| Formula | Symmetry | System | Functional | Result |
|---|---|---|---|---|
| Zn3TeO4F4 | P2/m | (20-1) surface | r²SCAN+rVV10 | semilocal ionisation energy 8.37 eV; semilocal electron affinity 6.46 eV |
| RbKO | Pnma | - | the study of doping limits (r²SCAN, against HSE06's band edges) | p-type doping limit above the valence-band top -0.20 eV; n-type doping limit below the conduction-band bottom 1.36 eV |